Calculated properties

formula & system & functional & remark & bond dissociation energy at 0 K [eV] \\
\hline
gas-phase dissociation SeH(hmds) → Se(hmds) + H & hmds: bis(trimethylsilyl)amido & PBE0-D3(BJ)//ωB97X-D3(BJ) & not checked against measurements & 2.72 \\
gas-phase dissociation P(iPr)3 → P(iPr)2 + iPr & - & B2GP-PLYP-D3(BJ)//ωB97X-D3(BJ) & not checked against measurements & 2.70 \\
the gas-phase dissociation Sc(OEt)3 → Sc(OEt)2 + OEt & - & ωB97M-V//ωB97X-D3(BJ) & not checked against measurements; a structure keeps a stray imaginary mode & 4.82 \\
the gas-phase dissociation Co(tBu-dad)2 → Co(tBu-dad) + tBu-dad & tBu-dad: 1,4-di-tert-butyl-1,4-diazabutadiene & B2GP-PLYP-D3(BJ)//ωB97X-D3(BJ) & not checked against measurements; a ground state's spin is unsure & 3.02 \\
gas-phase dissociation SeMePh → SePh + CH3 & - & ωB97M-V//ωB97X-D3(BJ) & not checked against measurements & 2.47 \\
gas-phase dissociation Sb(NEtMe)2(OH) → Sb(NEtMe)2 + OH & - & ωB97M-V//ωB97X-D3(BJ) & not checked against measurements & 3.66 \\
the gas-phase dissociation Mo(SiH3)F5 → MoF5 + SiH3 & - & CCSD(T)//ωB97X-D3(BJ) & not checked against measurements; some of this molecule's thresholds have a large triples correction & 1.00 \\
the gas-phase dissociation Nb(CF3)Cl4 → Nb(CF3)Cl3 + Cl & - & B2GP-PLYP-D3(BJ)//ωB97X-D3(BJ) & not checked against measurements & 3.23 \\
gas-phase dissociation Rh(iPr-amd)(C2H4) → Rh(C2H4) + iPr-amd & iPr-amd: N,N'-diisopropylacetamidinato & PBE0-D3(BJ)//ωB97X-D3(BJ) & not checked against measurements & 3.11 \\
gas-phase dissociation WCl5(OtBu) → WCl4(OtBu) + Cl & - & r2SCAN-D4//ωB97X-D3(BJ) & not checked against measurements & 2.65 \\
gas-phase dissociation VEt3(OH) → VEt3 + OH & - & ωB97M-V//ωB97X-D3(BJ) & not checked against measurements & 4.25 \\
gas-phase dissociation SeH(hmds) → SeH + hmds & hmds: bis(trimethylsilyl)amido & B2GP-PLYP-D3(BJ)//ωB97X-D3(BJ) & not checked against measurements & 2.61 \\
gas-phase dissociation Fe(CO)3(thf) → Fe(CO)2(thf) + CO & thf: tetrahydrofuran & r2SCAN-D4//ωB97X-D3(BJ) & not checked against measurements & 1.76 \\
gas-phase dissociation WCl5(NMe3) → WCl5 + NMe3 & - & B2GP-PLYP-D3(BJ)//ωB97X-D3(BJ) & not checked against measurements & 1.22 \\
gas-phase dissociation Ti(NMe2)3(O2CH) → Ti(NMe2)2(O2CH) + NMe2 & - & B2GP-PLYP-D3(BJ)//ωB97X-D3(BJ) & not checked against measurements & 3.22 \\
gas-phase dissociation Pt(MeCp)Me2(NH2) → PtMe2(NH2) + MeCp & - & r2SCAN-D4//ωB97X-D3(BJ) & not checked against measurements & 2.35 \\